[DFT (PBEsol)] SiO2(101) (α-cristobalite, 4.9 single silanols/nm²), band of the antisymmetric Si-C stretch of CH3 bonded to Si (mixed with the motion of the slab's own bonds; rock of CH3 bonded to Si; 2 modes per cell) at the reacting site before the step O-SiMe3* + ZrCl4 → O-ZrCl3* + SiMe3Cl (earlier: SiMe3(NMe2) binds at O-H and loses NMe2 as HNMe2), 1.6 nm² cell (remark: not checked against measurements; less sure, as it couples to atoms that were held): surface-normal component of the infrared intensity per cell = 0.1 km/mol